Within DFT-r2SCAN, tetragonal BaLu2PdO5 (P4/mbm) is found to have an E_f of -2.92 eV/atom.
rock-salt PrP was studied in DFT-PBE, where its E_f equals -1.54 eV/atom.
tetragonal La2MnAlO6 (I4/mmm) was studied in DFT-r2SCAN, where its E_f equals -3.25 eV/atom.
Within r2SCAN+U, rhombohedral Cs2MgMnF6 (R-3m) is found to have an E_f of -3.27 eV/atom.
Within DFT-r2SCAN, cubic Ce4Rh12Si (Im-3m) is found to have an E_f of -0.75 eV/atom.
Within DFT-r2SCAN, Li2LaAs (Cmcm) is found to have an E_f of -0.79 eV/atom.
Within DFT-r2SCAN, hexagonal Ta5Ir3C (P63/mcm) is found to have an E_f of -0.62 eV/atom.
Within DFT-r2SCAN, hexagonal Lu2NiGe3 (P6/mmm) is found to have an E_f of -0.69 eV/atom.